Compound & Symmetry & System & Theory & Remark & Highest zone-center phonon frequency [cm-1] \\
\hline
YScIn2N4 & No. 65 & - & DFT (PBEsol) & without LO-TO splitting & 583 \\
Ba4ZnAl & No. 123 & - & PET-OMat-S (machine-learned potential) & without LO-TO splitting & 163 \\
BaCu2GeS4 & P3121 & at 3 GPa & DFT (PBEsol) & without LO-TO splitting & 406 \\
Ca2PbSe3 & No. 164 & - & DFT (r2SCAN) & without LO-TO splitting & 249 \\
CsCl-type RhIn & Pm-3m & -2% biaxial strain in the (001) plane & hybrid DFT (HSE06) & without LO-TO splitting & 180 \\
Mo2P3 & P-6m2 & +0.75% biaxial strain in the (0001) plane & hybrid DFT (HSE06) & without LO-TO splitting & 587 \\
TaMnFeSn & No. 216 & - & DFT (PBEsol) & without LO-TO splitting & 287 \\
BeBiO3 & No. 146 & - & DFT (r2SCAN) & without LO-TO splitting & 821 \\